Calculations on Ta6W5Ga (Immm) with r²SCAN yield a hyperbolic bandwidth of 0.00 eV and a ⟨ε_2^inter⟩ (800–2500 nm) of 45.

With r²SCAN, we obtain for Sc4ZrZn (P4/mmm) a hyperbolic bandwidth of 0.00 eV and a ⟨ε_2^inter⟩ (800–2500 nm) of 40.

Calculations on SrAu3Al3 (Pmmn) with r²SCAN yield a hyperbolic bandwidth of 0.00 eV and a ⟨ε_2^inter⟩ (800–2500 nm) of 51.

With r²SCAN, we obtain for Zr3Au2Zn9 (Immm) a hyperbolic bandwidth of 0.00 eV and a ⟨ε_2^inter⟩ (800–2500 nm) of 44.

Calculations on Ba2Rh2SnSi (P4mm) with r²SCAN+rVV10 yield a hyperbolic bandwidth of 0.00 eV and a ⟨ε_2^inter⟩ (800–2500 nm) of 23.

Calculations on LaPdPtGe2 (P4/nmm) with r²SCAN yield a hyperbolic bandwidth of 0.00 eV and a ⟨ε_2^inter⟩ (800–2500 nm) of 36.

Calculations on La2ScAu4Al3 (P-4m2) with r²SCAN yield a hyperbolic bandwidth of 0.00 eV and a ⟨ε_2^inter⟩ (800–2500 nm) of 36.

With r²SCAN, we obtain for CaRh2Al9 (I41/amd) a hyperbolic bandwidth of 0.00 eV and a ⟨ε_2^inter⟩ (800–2500 nm) of 45.

With r²SCAN+rVV10, we obtain for La3ZrAs4 (Cmmm) a hyperbolic bandwidth of 0.00 eV and a ⟨ε_2^inter⟩ (800–2500 nm) of 3.3.

With r²SCAN, we obtain for YMg9Pd3 (C2/m) a hyperbolic bandwidth of 0.00 eV and a ⟨ε_2^inter⟩ (800–2500 nm) of 52.

With r²SCAN, we obtain for IrPt2Zn5 (I4/mmm) a hyperbolic bandwidth of 0.00 eV and a ⟨ε_2^inter⟩ (800–2500 nm) of 27.

With r²SCAN+U, we obtain for MnCr2MoO8 (Cmmm) a hyperbolic bandwidth of 0.00 eV and a ⟨ε_2^inter⟩ (800–2500 nm) of 2.7.

Calculations on Sr4Pd3Ag (Pmm2) with r²SCAN yield a hyperbolic bandwidth of 0.00 eV and a ⟨ε_2^inter⟩ (800–2500 nm) of 19.

Calculations on La2AuGa (P2_1/m) with r²SCAN yield a hyperbolic bandwidth of 0.00 eV and a ⟨ε_2^inter⟩ (800–2500 nm) of 37.

With r²SCAN, we obtain for Ca6Ir2Ag (Immm) a hyperbolic bandwidth of 0.00 eV and a ⟨ε_2^inter⟩ (800–2500 nm) of 31.

With r²SCAN, we obtain for Sc5CuAg4 (P4/mmm) a hyperbolic bandwidth of 0.00 eV and a ⟨ε_2^inter⟩ (800–2500 nm) of 17.

Calculations on Ba3Pd2Zn9 (Immm) with r²SCAN yield a hyperbolic bandwidth of 0.00 eV and a ⟨ε_2^inter⟩ (800–2500 nm) of 40.

Calculations on Y3Pd7Ge4 (C2/m) with r²SCAN yield a hyperbolic bandwidth of 0.00 eV and a ⟨ε_2^inter⟩ (800–2500 nm) of 40.

Calculations on Sr2Pt4Zn3In (P-4m2) with r²SCAN yield a hyperbolic bandwidth of 0.00 eV and a ⟨ε_2^inter⟩ (800–2500 nm) of 39.

With r²SCAN, we obtain for BiNbSe2 (R-3m) a hyperbolic bandwidth of 0.00 eV and a ⟨ε_2^inter⟩ (800–2500 nm) of 43.

Calculations on FeNi2Cu (P4/mmm) with r²SCAN yield a hyperbolic bandwidth of 0.00 eV and a ⟨ε_2^inter⟩ (800–2500 nm) of 30.

With r²SCAN, we obtain for SrMg4Au2 (P42/mnm) a hyperbolic bandwidth of 0.00 eV and a ⟨ε_2^inter⟩ (800–2500 nm) of 51.

With r²SCAN, we obtain for Co5Si (P4/mmm) a hyperbolic bandwidth of 0.00 eV and a ⟨ε_2^inter⟩ (800–2500 nm) of 41.

Calculations on Ni5Zn3 (Cmmm) with r²SCAN yield a hyperbolic bandwidth of 0.00 eV and a ⟨ε_2^inter⟩ (800–2500 nm) of 52.